{"compound": "reaction MeCpH* → (MeCp)* + H* on Si-terminated PtSi(011) (axes b < a < c)", "system": "MeCpH: 1-methylcyclopentadiene", "method": "harmonic transition-state theory on rev-vdW-DF2", "remark": "this method missed its lab check on barriers", "log10(k_1/s⁻¹), forward step, T = 200 °C": 2.2, "log10(k_1/s⁻¹), forward step, T = 300 °C": 4.3, "log10(k_1/s⁻¹), forward step, T = 400 °C": 5.9, "log10 of the reverse rate constant in s⁻¹ at 300 °C, per site at unit coverages": 4.3, "base-10 logarithm of the reactive sticking coefficient at 300 °C": 0.0}
{"compound": "the reaction CNH2* → NH2* + C* on Si-terminated NiSi2(111)", "method": "harmonic transition-state theory on r²SCAN+rVV10//rev-vdW-DF2", "remark": "the same calculation in rev-vdW-DF2 missed its lab check on barriers", "log10(k_1/s⁻¹), forward step, T = 200 °C": 3.5, "log10(k_1/s⁻¹), forward step, T = 300 °C": 5.1, "log10(k_1/s⁻¹), forward step, T = 400 °C": 6.3, "log10 of the reverse rate constant in s⁻¹ at 300 °C, per site at unit coverages": 3.6}
{"compound": "surface reaction Mo(NH₃)Cl₄(ads) → Mo(NH₃)Cl₃(ads) + Cl(ads) on the Mo/N-terminated (001) plane of β-Mo₂N", "method": "harmonic transition-state theory on RPBE//rev-vdW-DF2", "log10(k_1/s⁻¹), forward step, T = 200 °C": 7.5, "log10(k_1/s⁻¹), forward step, T = 300 °C": 8.5, "log10(k_1/s⁻¹), forward step, T = 400 °C": 9.1, "log10 of the reverse rate constant in s⁻¹ at 300 °C, per site at unit coverages": 7.2}
{"compound": "CH₂CNCH* → CH₂CNC* + H* on the Al-terminated RuAl(100) surface", "method": "harmonic transition-state theory on optB88-vdW//rev-vdW-DF2", "remark": "the same calculation in rev-vdW-DF2 missed its lab check on barriers; the program warned about an electronic state; the barrier may be far too high, as the path may not begin at the reactant's lowest pose", "log10(k_1/s⁻¹), forward step, T = 200 °C": 0.3, "log10(k_1/s⁻¹), forward step, T = 300 °C": 2.7, "log10(k_1/s⁻¹), forward step, T = 400 °C": 4.4, "log10 of the reverse rate constant in s⁻¹ at 300 °C, per site at unit coverages": 7.5}
{"compound": "step in which adsorbed CH₂CHCCH₂ and adsorbed O react to give adsorbed CH₂CCHCH and adsorbed OH on Ru(10-15)", "method": "harmonic transition-state theory on r²SCAN+rVV10//rev-vdW-DF2", "remark": "the same calculation in rev-vdW-DF2 missed its lab check on barriers", "log₁₀(k_1/s⁻¹), forward step, per site with θ = 1 for each adsorbed reactant, T = 200 °C": -2.3, "log₁₀(k_1/s⁻¹), forward step, per site with θ = 1 for each adsorbed reactant, T = 300 °C": 0.4, "log₁₀(k_1/s⁻¹), forward step, per site with θ = 1 for each adsorbed reactant, T = 400 °C": 2.3, "log10 of the reverse rate constant in s⁻¹ at 300 °C, per site at unit coverages": 0.2}
{"compound": "dissociation of adsorbed NH₃ into adsorbed NH₂ and an adsorbed H atom on Si-terminated IrSi(011) (axes b < a < c)", "method": "harmonic transition-state theory on r²SCAN+rVV10//rev-vdW-DF2", "remark": "the same calculation in rev-vdW-DF2 missed its lab check on barriers", "log10(k_1/s⁻¹), forward step, T = 200 °C": 6.1, "log10(k_1/s⁻¹), forward step, T = 300 °C": 7.2, "log10(k_1/s⁻¹), forward step, T = 400 °C": 8.0, "log10 of the reverse rate constant in s⁻¹ at 300 °C, per site at unit coverages": 4.9, "base-10 logarithm of the reactive sticking coefficient at 300 °C": 0.0}
{"compound": "surface reaction Rh(cyclo[CH₂CH₂CHCHCH₂CHCHCH])_ads → Rh_ads + cyclo[CH₂CH₂CHCHCH₂CHCHCH]_ads on Rh(211)", "method": "harmonic transition-state theory on r²SCAN+rVV10//rev-vdW-DF2", "remark": "the same calculation in rev-vdW-DF2 missed its lab check on barriers; the barrier may be too low, as DFT didn't follow the whole path; DFT didn't follow the whole path; the slab's lower magnetic state isn't used", "log10(k_1/s⁻¹), forward step, T = 200 °C": 3.0, "log10(k_1/s⁻¹), forward step, T = 300 °C": 4.8, "log10(k_1/s⁻¹), forward step, T = 400 °C": 6.0, "log10 of the reverse rate constant in s⁻¹ at 300 °C, per site at unit coverages": 4.7}
{"compound": "F ligand detachment on Al-terminated Al₃Ta(110) (Al(CH₃CH(CH₂)CH₃)F → Al(CH₃CH(CH₂)CH₃) + F, all species adsorbed)", "method": "harmonic transition-state theory on rev-vdW-DF2", "remark": "this method missed its lab check on barriers", "log10(k_1/s⁻¹), forward step, T = 200 °C": 6.4, "log10(k_1/s⁻¹), forward step, T = 300 °C": 7.7, "log10(k_1/s⁻¹), forward step, T = 400 °C": 8.6}
{"compound": "CH₃Br* → CH₃* + Br* on the Si-terminated Mo₃Si(110) surface", "method": "harmonic transition-state theory on optB88-vdW//rev-vdW-DF2", "remark": "the same calculation in rev-vdW-DF2 missed its lab check on barriers", "log10(k_1/s⁻¹), forward step, T = 200 °C": 4.2, "log10(k_1/s⁻¹), forward step, T = 300 °C": 5.8, "log10(k_1/s⁻¹), forward step, T = 400 °C": 6.9, "log10 of the reverse rate constant in s⁻¹ at 300 °C, per site at unit coverages": -5.8, "base-10 logarithm of the reactive sticking coefficient at 300 °C": -4.4}
{"compound": "elementary step SiH₃* → SiH₂* + H* on the Ru/Si-terminated (110) surface of RuSi in the CsCl structure type", "method": "harmonic transition-state theory on RPBE//rev-vdW-DF2", "log10(k_1/s⁻¹), forward step, T = 200 °C": 7.2, "log10(k_1/s⁻¹), forward step, T = 300 °C": 8.3, "log10(k_1/s⁻¹), forward step, T = 400 °C": 9.2, "log10 of the reverse rate constant in s⁻¹ at 300 °C, per site at unit coverages": 10.4}
{"compound": "loss of one H atom from adsorbed CH₂CHC to the Mo(321) surface, leaving CHCHC* and H*", "method": "harmonic transition-state theory on rev-vdW-DF2", "remark": "this method missed its lab check on barriers", "log10(k_1/s⁻¹), forward step, T = 200 °C": 8.4, "log10(k_1/s⁻¹), forward step, T = 300 °C": 9.2, "log10(k_1/s⁻¹), forward step, T = 400 °C": 9.8, "log10 of the reverse rate constant in s⁻¹ at 300 °C, per site at unit coverages": 4.9}
{"compound": "H transfer from adsorbed CH₃OH to adsorbed acac, giving Hacac* + CH₃O*, on Co(0001)", "system": "Hacac: acetylacetone (enol), acac: acetylacetonate", "method": "harmonic transition-state theory on optB88-vdW//rev-vdW-DF2", "remark": "the same calculation in rev-vdW-DF2 missed its lab check on barriers", "log₁₀(k_1/s⁻¹), forward step, per site with θ = 1 for each adsorbed reactant, T = 200 °C": 9.2, "log₁₀(k_1/s⁻¹), forward step, per site with θ = 1 for each adsorbed reactant, T = 300 °C": 9.6, "log₁₀(k_1/s⁻¹), forward step, per site with θ = 1 for each adsorbed reactant, T = 400 °C": 9.9, "log10 of the reverse rate constant in s⁻¹ at 300 °C, per site at unit coverages": 9.5}